According to HSE06 on r²SCAN geometries, an In atom (bonded to 6 O; 3.28 Å from the defect) at an O vacancy holding two H (charge +2; as one H on metal and a hydroxyl; the missing O was bonded to 1 In, 1 Ga and 2 Zn; nearest metals Ga at 1.8 Å, Zn at 2.1 Å, In at 2.3 Å, Zn at 2.5 Å and Zn at 3.3 Å) in amorphous InGaZnO₄ quenched at 270 K/ps (remark: such values missed their lab check, which had only other elements; a learned potential made the glass) has a QCC C_Q for In-115 of -156 MHz.